First-principles data

harmonic transition-state theory on RPBE//rev-vdW-DF2 gives the reaction AlH2(Me-amd)* → AlH2* + Me-amd* on Al-terminated RuAl(100) (Me-amd: N,N'-dimethylacetamidinate) (remark: the saddle is mainly another motion than the bond's breaking) a log10 γ at 300 °C, γ = reaction probability per gas-surface collision of -1.7.
harmonic transition-state theory on RPBE//rev-vdW-DF2 gives the reaction (CH3)2NNH2* → CH3N(CH2)NH2* + H* on Mo(110) precovered with 4.5 N(CH3)2 per nm² (1.12 nm² cell) (remark: the barrier may be too high, as the path starts above the reactants' lowest state; the layer rearranges into a higher form than its reference, and a lower one may exist; may be too fast, as any rise to the separated fragments isn't counted) a log10 of the reactive sticking coefficient at 300 °C, neglecting site blocking by the layer of -24.7.
harmonic transition-state theory on RPBE//rev-vdW-DF2 predicts that the reaction SiH2Cl2* → SiHCl2* + H* on Si-terminated tetragonal WSi2(112) precovered with 4.8 CH3 per nm² (1.24 nm² cell) (remark: the surface itself rearranges; the saddle is mainly another motion than the bond's breaking) has a log10 of the reactive sticking coefficient at 300 °C, neglecting site blocking by the layer of -22.2.
harmonic transition-state theory on rev-vdW-DF2 gives the HCOOH* → HCO* + OH* elementary step on ruthenium (10-15) with 1.2 1,3-cyclohexadiene molecules per square nanometre (1.69 nm² cell, chd: 1,3-cyclohexadiene) (remark: this method missed its lab check on clean surfaces' barriers; any barrier to entering the layer is left out) a log10 of the reactive sticking coefficient at 300 °C, neglecting site blocking by the layer of 0.0.
harmonic transition-state theory on optB88-vdW//rev-vdW-DF2 predicts that SiH2Cl2* → SiH2Cl* + Cl* on Ni/Si-terminated NiSi(111) with 1.9 Me-amd per nm² (1.54 nm² cell, Me-amd: N,N'-dimethylacetamidinate) (remark: the same calculation in rev-vdW-DF2 missed its lab check on clean surfaces' barriers; the search may have missed a lower arrangement of the layer; getting through the layer probably has a higher barrier; an earlier saddle may be higher) has a log10 of the reactive sticking coefficient at 300 °C, neglecting site blocking by the layer of 0.0.
harmonic transition-state theory on r2SCAN+rVV10//rev-vdW-DF2 predicts that the reaction AlH3(N(CH3)3)* → AlH3* + N(CH3)3* on Rh(111) precovered with 1.9 acac per nm² (1.57 nm² cell, acac: acetylacetonate) (remark: the same calculation in rev-vdW-DF2 missed its lab check on clean surfaces' barriers; the barrier may be too high, as the path starts above the reactants' lowest state; only an estimate, as no saddle converged; the slab's lower magnetic state isn't used; may be too fast, as any rise to the separated fragments isn't counted) has a log10 of the reactive sticking coefficient at 300 °C, neglecting site blocking by the layer of 0.0.
harmonic transition-state theory on rev-vdW-DF2 predicts that the reaction AlH3(N(CH3)3)* → AlH2(N(CH3)3)* + H* on Al/Ir-terminated IrAl(110) precovered with 9.8 F per nm² (1.02 nm² cell) (remark: this method missed its lab check on clean surfaces' barriers; the layer has a lower arrangement that the search missed; the surface itself rearranges; counts from the reactant's rearranged layer; the top may be too high, as its layer is in a higher form than the reactant's; the search may have missed a lower arrangement of the layer; may include a further rebuilding of the surface; may be too fast, as any rise to the separated fragments isn't counted) has a log10 of the reactive sticking coefficient at 300 °C, neglecting site blocking by the layer of 0.0.
harmonic transition-state theory on r2SCAN+rVV10//rev-vdW-DF2 gives the reaction AlH3(N(CH3)3)* → AlH3* + N(CH3)3* on Ir(111) precovered with 6.8 Cl per nm² (1.03 nm² cell) (remark: the same calculation in rev-vdW-DF2 missed its lab check on clean surfaces' barriers; only an estimate, as no saddle converged; may be too fast, as any rise to the separated fragments isn't counted) a log10 of the reactive sticking coefficient at 300 °C, neglecting site blocking by the layer of 0.0.
harmonic transition-state theory on optB88-vdW//rev-vdW-DF2 gives the reaction AlCl3* → AlCl2* + Cl* on Al-terminated γ-TiAl(110) precovered with 8.8 CH3 per nm² (1.37 nm² cell) (remark: the same calculation in rev-vdW-DF2 missed its lab check on clean surfaces' barriers; the layer has a lower arrangement that the search missed; the surface itself rearranges; counts from the reactant's rearranged layer; the search may have missed a lower arrangement of the layer; may include a further rebuilding of the surface; the layer is metastable; any barrier to entering the layer is left out; no saddle, and the path may rise further; may be too fast, as any rise to the separated fragments isn't counted) a log10 of the reactive sticking coefficient at 300 °C, neglecting site blocking by the layer of 0.0.
harmonic transition-state theory on RPBE//rev-vdW-DF2 predicts that the reaction Al(N(CH3)2)3* → Al(N(CH3)2)2* + N(CH3)2* on Al/Ni-terminated NiAl(110) precovered with 4.3 N(CH3)2 per nm² (1.64 nm² cell) (remark: the barrier may be far too high, as the path may not begin at the reactant's lowest pose; the saddle has no imaginary mode on a rigid slab; the layer rearranges into a higher form than its reference, and a lower one may exist; the search may have missed a lower arrangement of the layer; may be too fast, as any rise to the separated fragments isn't counted) has a log10 of the reactive sticking coefficient at 300 °C, neglecting site blocking by the layer of -62.1.
harmonic transition-state theory on rev-vdW-DF2 predicts that the reaction SiH3N(CH3)2* → N(CH3)2* + SiH3* on Si-terminated IrSi(011) (axes b < a < c) precovered with 19.1 Ir per nm² (1.57 nm² cell) (remark: this method missed its lab check on clean surfaces' barriers; only an estimate, as no saddle converged; may be too fast, as any rise to the separated fragments isn't counted; a reactant or product has no intact minimum; further bonds break past the saddle) has a log10 γ at 300 °C, γ = reaction probability per gas-surface collision of 0.0.
harmonic transition-state theory on rev-vdW-DF2 gives the reaction AlH3(N(CH3)3)* → AlH3* + N(CH3)3* on Al-terminated Al3Ta(110) precovered with 7.2 Br per nm² (1.4 nm² cell) (remark: this method missed its lab check on clean surfaces' barriers; the layer has a lower arrangement that the search missed; the surface itself rearranges; may include a further rebuilding of the surface; the saddle is mainly another motion than the bond's breaking; may be too fast, as any rise to the separated fragments isn't counted) a log10 of the reactive sticking coefficient at 300 °C, neglecting site blocking by the layer of -0.8.
harmonic transition-state theory on rev-vdW-DF2 predicts that the surface reaction NH3(ads) → NH2(ads) + H(ads) on Al/Co-terminated CoAl(110) initially covered with 3.3 I adatoms per nm² (0.91 nm² cell) (remark: this method missed its lab check on clean surfaces' barriers; any barrier to entering the layer is left out) has a log10 of the reactive sticking coefficient at 300 °C, neglecting site blocking by the layer of -1.4.
harmonic transition-state theory on r2SCAN+rVV10//rev-vdW-DF2 predicts that the surface reaction MoOCl4_ad → MoCl4_ad + O_ad on Si-terminated Mo3Si(110) in the presence of 14.8 coadsorbed H per nm² (1.35 nm² cell) (remark: the same calculation in rev-vdW-DF2 missed its lab check on clean surfaces' barriers; the saddle has no imaginary mode on a rigid slab; the layer rearranges into a higher form than its reference, and a lower one may exist; any barrier to entering the layer is left out; the saddle is mainly another motion than the bond's breaking; may be too fast, as any rise to the separated fragments isn't counted) has a log10 of the reactive sticking coefficient at 300 °C, neglecting site blocking by the layer of 0.0.
harmonic transition-state theory on rev-vdW-DF2 predicts that cleavage of SiH2Cl2* into SiH2Cl* + Cl* on a TaSi2(10-12) slab terminated by Si and pre-covered by 7.9 CH3O per nm² (1.53 nm² cell) (remark: this method missed its lab check on clean surfaces' barriers; the layer has a lower arrangement that the search missed; the saddle has no imaginary mode on a rigid slab; the surface itself rearranges; counts from the reactant's rearranged layer; the top may be too high, as its layer is in a higher form than the reactant's; the search may have missed a lower arrangement of the layer; may include a further rebuilding of the surface; a lower path, on which other bonds change too, may exist; the barrier may be too low, as DFT didn't follow the whole path) has a log10 of the reactive sticking coefficient at 300 °C, neglecting site blocking by the layer of -11.0.